First-principles data

monoclinic HfO2, complex formed by a calcium-for-hafnium substitution and a zirconium-for-hafnium substitution, charge -1, spin 1/2, about C1 symmetry, nucleus: Hf with 7 O at 1.97 to 2.27 Å, 2.12 Å from the atom with the most spin
functional: DD-PBE0 on HSE06 geometries
remark: this charge is never the stable one
atomic spin population (Voronoi partitioning): -0.011 electrons